Q: What does r²SCAN+rVV10 give for the cubic aluminum(111)/hexagonal SrIn₂P₂(0001) interface (remark: this method failed a lab check: work of separation)?
A: The interfacial work of separation is 1.49 J/m2.

Q: What does r²SCAN with hybrid band edges give for amorphous Al0.9Er0.1O1.5 on GaN (remark: a learned potential made the glass; 4f levels left out)?
A: The valence band discontinuity (hole barrier) is 1.46 eV.

Task: estimate the r²SCAN+rVV10 result for the orthorhombic Y₃Ge₄(001)/indium monoselenide (0001) (P6̄m2) interface.
Answer: minimum distance across the interface d_min 2.88 angstrom and potential step due to the interface dipole -2.02 eV

Q: What does r²SCAN+rVV10 with HSE06 band edges give for Fd-3m YRh2(111) on P-3m1 CaMg2N2(0001) (remark: this method failed a lab check: a barrier's change between two metals on one substrate)?
A: The Ec − EF at the interface is 1.71 eV and the EF − Ev at the interface is 1.60 eV.

Task: estimate the a dielectric-dependent hybrid + spin-orbit coupling result for LaAl0.5Sc0.5O3/SrHf0.5Sn0.5O3 on Ba0.5Pb0.5Zr0.5Ge0.5O3(001).
Answer: valence band step from SrHf₀.₅Sn₀.₅O₃ to LaAl₀.₅Sc₀.₅O₃ 0.683 eV, computed energy gap of LaAl₀.₅Sc₀.₅O₃ 6.21 eV and computed energy gap of SrHf₀.₅Sn₀.₅O₃ 6.90 eV

Q: What does r²SCAN+rVV10 give for the rhombohedral calcium stannate (011̄2)/trigonal Hf₂N₂S(0001) interface?
A: The interfacial work of separation is 1.74 J/m2, the minimum distance across the interface d_min is 2.04 angstrom and the potential step due to the interface dipole is -1.73 eV.

Task: estimate the r²SCAN+rVV10 result for the cubic iridium(110)/hexagonal lithium phosphide (101̄0) interface, coincidence cell 3.
Answer: minimum distance across the interface d_min 2.33 angstrom and potential step due to the interface dipole 2.98 eV

Task: estimate the r²SCAN+rVV10 result for the cubic bismuth silicon oxide (110)/tetragonal AlGaAs₂(100) [zincblende (110)] interface, coincidence cell 2.
Answer: interfacial work of separation 0.844 J/m2, minimum distance across the interface d_min 1.74 angstrom and potential step due to the interface dipole -0.963 eV